compound, symmetry, theory, ΔE_mix vs. I41/amd HfSiO₄ and I41/amd HfGeO₄ [meV/atom], orientationally averaged effective hole mass (harmonic average) [m0]
ordered HfSi₀.₅Ge₀.₅O₄, I4̄m2, PBEsol, 6.500, 2.551